Calculated properties

[LDA] Ba2CN2Br2 [C2/m], (010) surface, 4.6 Å film: ionization potential = 5.20 eV
[LDA] LaScP2 [R-3m]: calculated band gap = 0.00 eV
[r²SCAN] Ba2TaO4 [I4/mmm], (001) surface, 13.3 Å film: work function = 2.67 eV
[GGA-PBEsol] Hf3RuZn2, film with its surfaces parallel to the (110) planes, thickness ~9 Å, Co replacing the outermost Ru atoms: mean distance to the nearest neighbour = 2.702 Å, height between the outermost atoms = 6.979 Å, distance from a replaced site to the nearest atom of the rest of the film = 2.510 Å
[HISS] LuTeH [P-6m2], (11-20) surface, 9.6 Å film: electron affinity = 3.11 eV
[r²SCAN] Ga5Al2As3Sb4 [Imm2], tin at the gallium position (next to 3 As and 1 Sb), on 1 of 10 sublattice sites: calculated gap between filled and empty levels = 0.000 eV
[GGA-PBEsol] Cd3ZnTe4 [Pmc21]: volume = 32.5 Å³ per atom
[HSE06+D3(BJ)] InGa3TeSe3 [P3m1], Sb substituting for Se (site 2 of 3), 1 in 12: calculated widest gap near the Fermi level = 0.716 eV, calculated gap between filled and empty levels = 0.000 eV
[r2SCAN+rVV10] (0 0 1) NiSeS surface [P213], 5.7 Å slab: electron affinity = 5.17 eV
[GGA-PBEsol] InAlB4N6 [P3m1]: elastic constant C33 = 689.8 GPa, elastic constant C44 = 118.4 GPa, Poisson's ratio (Hill average) = 0.256
[GGA-PBEsol] (1 1 0) Y2NiF8 surface [C2/m], 5.5 Å slab: electron affinity = 3.39 eV
[GGA-PBEsol] In [P63/m], (11-20) surface, 8.8 Å film: calculated band gap = 0.00 eV [experiment: bulk In (I4/mmm): band gap 0 eV (a metal, no gap)]